Calculated properties

rhombohedral MnAgCu$_{2}$ (space group No. 166), external pressure of 10 GPa by SevenNet-l3i5 (machine-learned potential) -> cell volume per atom 13.1 Å³ per atom
triclinic SrAg$_{2}$SiS$_{3}$Se (space group No. 1) by r2SCAN meta-GGA -> hole effective mass (harmonic mean over directions) 0.406 m0
tetragonal AgAuZnSiS$_{4}$ (space group No. 82), +2% biaxial (001) strain at constant perpendicular cell length by r2SCAN meta-GGA (remark: doubtful) -> hole effective mass (harmonic mean over directions) 1.052 m0
hexagonal Mn$_{3}$GeSn$_{2}$ (space group No. 191), collinear AFM, moments changing sign from one (0001) plane to the next by DFT-LDA (remark: doubtful: it includes the strain energy of another functional's geometry) -> ΔE vs. FM start 35.86 meV per Mn atom
C5H5Cl3Zr (space group P21/m), at 1.5 GPa by HSE06+D3 -> cell volume per atom 13.9 Å³ per atom
YbPd2Pt (space group P4/mmm), +0.8% biaxial strain in the (001) plane by SevenNet-0 (machine-learned potential) -> strain energy E$_{s}$ 0.771 meV per atom, average in-plane stress (tensile positive) 0.897 GPa
monoclinic C$_{2}$As$_{2}$F$_{12}$N$_{2}$Te$_{4}$ (space group No. 14), external pressure of 2 GPa by r2SCAN+D3(BJ) -> distance from carbon to the furthest atom in its first coordination sphere 1.155 Å, volume change -9.102 %
CoPt2Ni9 (space group P-3m1), -0.5% biaxial strain in the (0001) plane by HSE06 hybrid DFT -> calculated electronic band gap 0.00 eV
tetragonal Mg$_{2}$SnSe$_{4}$ (space group No. 121) by BLYP+D3(BJ) -> B$_{0}$ 38 GPa
hexagonal Co$_{5}$Al (space group No. 189) by PBEsol+DMFT -> largest paramagnetic-state d-shell local moment at long times 0.611 Bohr magnetons, largest instantaneous d-electron local moment 1.534 Bohr magnetons, quasiparticle mass enhancement 1.946
tetragonal InGaSe$_{2}$ (space group No. 84) by DFT-LDA -> strong-absorption onset (α = 10 μm⁻¹) 1.436 eV, reflectivity at 589 nm 31.74 %, refractive index at a wavelength of 589 nm 3.418, extinction coefficient k at 589 nm 0.715, refractive index at a wavelength of 193 nm 1.421, extinction coefficient k at 193 nm 1.898
cubic TaCoSi (space group No. 216) by HSE12 -> calculated electronic band gap 2.03 eV
monoclinic CuAgSbO$_{3}$ (space group No. 7) by HSE06 hybrid DFT -> calculated direct gap E$_{g}$,dir 2.560 eV
Pu2O2S (space group P-3m1) by r2SCAN meta-GGA (remark: without LO-TO splitting) -> highest-frequency Γ mode without LO–TO splitting 407 cm-1
monoclinic Li$_{2}$CoCrO$_{4}$ (space group No. 12), [001] axis strained uniaxially by +0.5% by HSE06 hybrid DFT -> calculated electronic band gap 3.75 eV
Sr2Ir2GeSi (space group P4mm) by r2SCAN meta-GGA -> density of electronic states g(E) within roughly 0.2 eV on either side of the Fermi level 0.486 states/eV per atom